DFT-r2SCAN run on Al7PAs6 (R3m), -1% biaxial strain in the (0001) plane finished: strain normal to the (0001) plane = 0.518 %
DFT-r2SCAN run on Pb4SnS2Se3 (R-3m, #166), (0001) in-plane biaxial strain of +1% finished: strain normal to the (0001) plane = -1.037 %